DFT results

With r2SCAN meta-GGA, we obtain for Ti₃InB (Pm3̄m) a largest atomic magnetic moment of 0.20 μB, a volume magnetization μ0M of 0.00 T, a magnitude of the spin polarisation P at the Fermi energy of 0.00 % and an energy change from FM to the most stable non-FM ordering of -7 meV per magnetic atom.
Calculations on CaLaCoNbO6 (Pc) with r2SCAN meta-GGA yield a largest atomic magnetic moment of 2.56 μB, a volume magnetization μ0M of 0.00 T and an energy change from FM to the most stable non-FM ordering of -10 meV per magnetic atom.
Calculations on Ba₆NiAg₂ (Amm2) with r²SCAN+rVV10 (remark: the magnetic order is undecided) yield a largest atomic magnetic moment of 0.11 μB, a volume magnetization μ0M of 0.02 T and a magnitude of the spin polarisation P at the Fermi energy of 2 %.
With r2SCAN meta-GGA, we obtain for MnCoSi₂ (P2₁) a largest atomic magnetic moment of 1.79 μB, a volume magnetization μ0M of 0.54 T, a magnitude of the spin polarisation P at the Fermi energy of 68 % and an energy change from FM to the most stable non-FM ordering of 17 meV per magnetic atom.